Computed values

Formula, Symmetry, Case, Functional, Result
Nb2CoLaO7Br, P4/mmm, -0.75% biaxial strain in the (001) plane, PET-OMat-S (machine-learned potential), volume 15.4 Å^3/atom
Cu2CdGeSe2Te2, Fmm2, -2.4% uniaxial strain along [100], DFT (PBEsol), volume 25.0 Å^3/atom
Nb6AgPd3, Amm2, -, optB88-vdW, E_f -0.17 eV atom⁻¹
CaZrO3, Amm2, -, TASK, effective mass of electrons 0.99 m₀